Calculated properties

F-modified α-Al₂O₃(0001) (O → 2 F, 7.3 nm⁻², from the bare surface), recoil ejection of AlF from the surface, Al at z_top − 1.30 Å (z_top = highest atom), AlF kicked as one unit along the outward normal with its shared ligands, bonded to the surface via 2 Al-O, 3 Al-F and 1 F-Al, A = 1.37 nm², T = 0 K
functional: r2SCAN molecular dynamics
remark: not checked against measurements; may be off, as the trajectory didn't conserve energy well
outward kinetic energy left to the AlF3 once it has escaped (estimated after a recoil of 8.921 eV): 0.06 eV

zinc monoselenide, selenium-on-zinc antisite, net spin moment: 1 μB for charge +1, 0 μB for charge 0
functional: DD-r2SCAN
remark: such values missed their lab check
vertical emission energy if radiative (electron capture at charge +1): 1.55 eV
vertical photoionization energy (electron release from charge 0): 2.49 eV
vertical emission energy if radiative (hole capture at charge 0): 0.32 eV
vertical photoionization energy (hole release from charge +1): 1.26 eV

interstitial Si near the interface of HfO2/SiO2 on Si(001), 2.5 Å into the amorphous HfO2 from interface 2, the first interface of SiO2 with HfO2, bonded to 1 Hf + 3 O at charge +2, bonded to 1 Hf + 3 O at charge 0, Fermi level at the VBM of Si, against Si
functional: HSE06
remark: one site in one model; not checked against measurements
formation energy (charge +1): 1.18 eV

SnF₄(001), top Sn atom (originally bonded to 6 F) carrying 1 CO, surface unit cell of 1.65 nm²
functional: r2SCAN+rVV10
remark: a state may be metastable
Bader charge of the Sn atom: 2.82 e
total Bader charge of the ligands: 0.14 e
outward displacement of the Sn atom: -0.27 Å
length of the Sn atom's shortest bond to the surface: 1.95 Å
number of the Sn atom's remaining bonds to the surface: 4

Zn-doped 3C-SiC (F-43m) with 3.12% of the C sites substituted (1.5×10²¹ cm⁻³), periodic charge-neutral doping, pristine r2SCAN lattice constants, SOC not included
functional: LAK on r2SCAN geometries
remark: not checked against measurements; the valence band edge is ill-defined
calculated mean energy of the lowest minority-spin impurity band in the gap (above the valence band edge): 1.79 eV
calculated bottom of the lowest minority-spin impurity band in the gap (above the valence band edge): 1.67 eV
calculated top of the lowest minority-spin impurity band in the gap (above the valence band edge): 2.07 eV
filling of the lowest minority-spin impurity band in the gap: 89 %
share on Zn of the lowest minority-spin impurity band in the gap: 28 %
share on Zn's neighbors of the lowest minority-spin impurity band in the gap: 32 %

indium gallium oxide (amorphous, 1 In per 1 Ga), random O atom, defectless
functional: r2SCAN with half a core hole
remark: such values missed their lab check; a learned potential made the glass
centroid of the O K-edge absorption (over 528 to 548 eV, with 1 eV broadening, calibrated to ZnO's measured peak, mean over the 3 sites where it's bonded to 4 In): 538.23 eV
centroid of the O K-edge absorption (over 528 to 548 eV, with 1 eV broadening, calibrated to ZnO's measured peak, mean over the 17 sites where it's bonded to 1 In and 2 Ga): 539.11 eV

silicon (100) (clean p(2×2) buckled-dimer starting surface, added fluorine coverage 13.5 nm⁻²), one impact of a neutral 15 eV Ar atom, along the surface normal, aiming point 0.1 Å from the uppermost Si atom, trajectory missing F 0.8 Å above the top by 1.30 Å and F 0.6 Å above the top by 1.50 Å, 0 K slab, at the instant of maximum force on the projectile
functional: PBEsol on r2SCAN geometries
remark: not checked against measurements; one trajectory, not a mean
potential energy (relative to the slab at rest and the projectile far away): 7.29 eV

amorphous SiO2 with 4.1 OH per nm², reaction O-H* + O-B(OH)2* → (O)2B(OH)* + H2O (condensation; following O-H* + BCl3 → O-BCl2* + HCl and then O-BCl2* + H2O → O-BCl(OH)* + HCl and then O-BCl(OH)* + H2O → O-B(OH)2* + HCl; the grafted B is bonded to one O of the surface), 1.45 nm² cell
functional: ωB97M-V//r2SCAN+rVV10 with a CCSD(T) cluster correction
remark: not checked against measurements; one patch of a glass that a learned potential made
activation barrier: 0.88 eV
reverse barrier (from the adsorbed products): 1.00 eV

α-Ga2O3 (R-3c) with Ge on 1.56% of the Ga sites (6.5×10²⁰ cm⁻³), periodic array of neutral dopants, at the undoped r2SCAN lattice, no spin-orbit coupling
functional: r²SCAN
remark: not checked against measurements
Fermi level above the conduction band edge (undoped host with as many electrons in jellium): 0.885 eV

gallium zinc oxide (amorphous, 1 Ga per 5 Zn), O atom (bonded to 1 Ga and 2 Zn; 2.87 Å from the defect) at an O vacancy with one H 2.3 Å away (charge -1; as H on metal; the missing O was bonded to 1 Ga and 3 Zn; the metals nearest to the vacant site are Zn at 1.3 Å, Ga at 1.5 Å, Zn at 2.0 Å, Zn at 2.4 Å and Zn at 3.5 Å)
functional: r²SCAN
remark: not checked against measurements; a learned potential made the glass; metals trap two of the electrons, and in HSE06 such forms are almost never as stable as charge +1; without the cell's charged background, about 0.2 eV higher per unit of positive charge; with the core hole its sign may differ
initial-state O 1s binding-energy shift (relative to its element's mean in the defect-free film): -0.27 eV
initial-state O 1s binding-energy shift (relative to the same atom without the defect): -0.05 eV

interfacial Sn in Mo(110)/bcc Ta(110) matched in a coincidence cell, substitution at the Mo site under greatest compression, one solute per 0.63 nm², 9:8 surface-cell ratio, relative rotation 19.5°, Ta under 1.1% and 1.1% strain
functional: r²SCAN
remark: not checked against measurements; an idealized interface, with no sites tried inside the Ta; an atom of the conductor has entered the other material
segregation energy from a substitutional site in bulk Mo (negative if bound): 0.07 eV

reaction vtms* → Si(CH3)2(CHCH2)* + CH3* on Al/Cu-terminated η2-CuAl(001) (axes b < c < a), vtms: vinyltrimethylsilane, SiC5H12
functional: rev-vdW-DF2
Si-C distance in the transition state (breaking bond): 2.61 Å
magnitude of the transition state's imaginary frequency (rigid slab): 270 cm-1
net Bader charge on the adsorbate in the transition state: -1.47 e
zero-point correction to the forward barrier: -0.05 eV

monoclinic hafnium(IV) oxide [P2₁/c], barium substitutional on hafnium paired with a tin substitutional on hafnium, net charge -2 e
functional: r²SCAN
remark: such values missed their lab check
initial-state O 1s binding-energy shift from the perfect crystal (one atom 3.4 Å from the defect's centre, the 3rd highest in value of 3 sorts there): -1.28 eV
initial-state O 1s binding-energy shift from the perfect crystal (one atom 3.4 Å from the defect's centre, the 2nd highest in value of 3 sorts there): -1.04 eV
initial-state O 1s binding-energy shift from the perfect crystal (one atom 3.4 Å from the defect's centre, the highest in value of 3 sorts there): -0.94 eV
initial-state O 1s binding-energy shift from the perfect crystal (one atom 3.5 Å from the defect's centre): 0.00 eV
initial-state O 1s binding-energy shift from the perfect crystal (one atom 3.9 Å from the defect's centre): 0.14 eV
initial-state O 1s binding-energy shift from the perfect crystal (one atom 4.1 Å from the defect's centre): -0.81 eV

Al(CH₃CH(CH₂)CH₃)2(EtCp)(a) → Al(CH₃CH(CH₂)CH₃)(EtCp)(a) + CH₃CH(CH₂)CH₃(a) on aluminum-terminated Ni₂Al₃(101̄1)
functional: r2SCAN+rVV10//rev-vdW-DF2
remark: the same calculation in rev-vdW-DF2 missed its lab check; the barrier may be too low, as DFT didn't follow the whole path
energy of the transition state relative to the gas-phase reactant: -1.65 eV

amorphous Ga₂O₃ (a-Ga₂O₃), O atom (bonded to 3 Ga; 2.37 Å from the defect) at an O vacancy holding two H (charge 0; as two H on metals; the missing O was bonded to 3 Ga; nearest metals Ga at 1.6 Å, Ga at 2.0 Å, Ga at 2.1 Å, Ga at 3.0 Å and Ga at 3.6 Å)
functional: r²SCAN
remark: such values missed their lab check; a learned potential made the glass
quadrupole coupling C_Q of ¹⁷O: 5.34 MHz
field-gradient asymmetry η: 0.44

interstitial Ga in amorphous ZrB₂, inserted into the largest voids, then relaxed, average over sites
functional: r²SCAN
remark: a learned potential made the glass
Bader charge of Ga (at rest): -0.14 e
Bader volume of Ga (at rest): 14.3 Å³
magnetic moment of Ga (at rest): 0 μB
distance from Ga to its nearest atom (at rest): 2.14 Å

indium gallium oxide (amorphous, 1 In per 2 Ga), O atom (bonded to 1 In and 2 Ga; 2.96 Å from the defect) at an O vacancy (charge +2; the missing O was bonded to 1 In and 2 Ga; nearest metals Ga at 2.0 Å, Ga at 2.1 Å, In at 2.2 Å, Ga at 3.3 Å and Ga at 3.5 Å)
functional: LAK on r2SCAN geometries
remark: such values missed their lab check; a learned potential made the glass
quadrupole coupling C_Q of ¹⁷O: 4.99 MHz

initially bare (110)-oriented rutile SnO₂ after replacement of 4.7 × 10¹⁴ O atoms/cm² with 2 F per atom removed, reaction O(surface) + 2 HF(g) → 2 F(surface) + H2O(g), surface unit cell of 1.29 nm²
functional: rev-vdW-DF2//r2SCAN+rVV10
remark: not checked against measurements; sensitive to the slab's thickness
mean reaction energy (from zero up to this coverage): -1.47 eV
mean reaction energy (from 3.1 per nm² up to this coverage): -1.13 eV

α-quartz germanium(IV) oxide [P3₁21], yttrium substitutional on germanium paired with a hydrogen interstitial, charge +1, spin 1/2, about C1 symmetry, nucleus: H with 1 O at 0.99 Å, part of the defect, 2.55 Å from the atom with the most spin
functional: HSE06
remark: a lower, rearranged state exists
principal ¹H hyperfine value (smallest in size): -3.93 MHz
principal ¹H hyperfine value (middle in size): -4.18 MHz
principal ¹H hyperfine value (largest in size): 8.38 MHz

gallium zinc oxide (amorphous, 1 Ga per 1 Zn), O atom (bonded to 2 Ga and 1 Zn; 2.86 Å from the defect) at interstitial H (charge -1; as H on metal; nearest metals Zn at 1.7 Å, Zn at 1.8 Å, Ga at 3.0 Å, Ga at 3.1 Å and Ga at 3.1 Å)
functional: HSE06 on r2SCAN geometries
remark: such values missed their lab check; a learned potential made the glass; usually not the lowest form at this charge
quadrupole coupling C_Q of ¹⁷O: 5.62 MHz

wurtzite AlN with Zn on 8.33% of the cation sites and Ti on 8.33% of the cation sites, (0001) film at -3% biaxial strain, one quasi-random Al40Zn4Ti4N48 cell, lowest unconstrained path found for polarization reversal in 48 formula units
functional: r2SCAN+rVV10
remark: not checked against measurements; may be too low
switching barrier: 90.7 meV per formula unit

Si₀.₅Ge₀.₅(100) surface with OH on the dimer Si and H on the dimer Ge, in a zigzag pattern along each row, band of the antisymmetric Hf-Cl stretch of Cl bonded to Hf (mixed with the motion of the slab's own bonds; 2 modes per cell) at the reacting site after the step O-H* + HfCl4 → O-HfCl3* + HCl, 1.2 nm² supercell
functional: GGA-PBEsol
remark: one random arrangement of the alloy; the product may have lower forms
mean length of the stretching bonds: 2.314 Å

β-Si₃N₄(0001) with F and NH coverages of 6.0 and 6.0 nm⁻², one impact of a neutral 25 eV Ar atom, normal incidence, aim point 0.1 Å from the highest-lying Si, line–atom distances 0.93 Å (F, 1.1 Å above top) and 0.10 Å (Si, 0.1 Å below top), 0 K slab, depth = distance below the highest host atom, negative when above
functional: r2SCAN molecular dynamics
remark: one trajectory, not a mean
kinetic energy of the slab (at 1.2 fs): 0.00 eV
kinetic energy of the slab (at 7.1 fs): 0.00 eV
kinetic energy of the slab (at 13.1 fs): 0.06 eV
kinetic energy of the slab (at 19.5 fs): 2.41 eV
kinetic energy of the slab (at 21 fs): 3.99 eV
kinetic energy of the slab (at 28.2 fs): 9.83 eV

MgZnO₂ in space group Pmc2₁ doped to 2.6×10²¹ cm⁻³ with Hf on the Mg sublattice (12.5% of sites), ordered alloy, periodic neutral dopants, undoped r2SCAN lattice, site symmetry m, no SOC
functional: HSE06 on r2SCAN geometries
remark: not checked against measurements; the host is distorted throughout the cell; the conduction band edge is ill-defined
shift on doping of the lowest level into which the conduction band edge splits: -1.137 eV
spectral weight of the lowest level into which the conduction band edge splits: 70 %
shift on doping of the second-lowest level into which the conduction band edge splits: 1.381 eV
spectral weight of the second-lowest level into which the conduction band edge splits: 25 %